CsYHgSe3 (space group Cmcm)
functional: DD-r2SCANH with spin-orbit coupling
excess of the least direct gap over the band gap by DD-r2SCANH: 0.00 eV

Ca3H2CO4 (space group C2, no. 5)
functional: DD-r2SCANH
excess of the least direct gap over the band gap by DD-r2SCANH: 0.00 eV

CdP2H6I2 (space group C2/m, no. 12)
functional: DD-r2SCANH with spin-orbit coupling
excess of the least direct gap over the band gap by DD-r2SCANH: 0.01 eV

Mg4Nb2O9 (space group P-3c1)
functional: DD-r2SCANH with spin-orbit coupling
excess of the least direct gap over the band gap by DD-r2SCANH: 0.00 eV

zirconium pyroarsenate (ZrAs2O7) (space group P21/c, no. 14)
functional: DD-r2SCANH with spin-orbit coupling
excess of the least direct gap over the band gap by DD-r2SCANH: 0.02 eV

Be2SiO4 (space group R-3)
functional: DD-r2SCANH
excess of the least direct gap over the band gap by DD-r2SCANH: 0.06 eV

B4O5S (space group P1)
functional: DD-r2SCANH
excess of the least direct gap over the band gap by DD-r2SCANH: 0.00 eV

Ca2AlTaO6 (space group P21/c)
functional: DD-r2SCANH with spin-orbit coupling
excess of the least direct gap over the band gap by DD-r2SCANH: 0.09 eV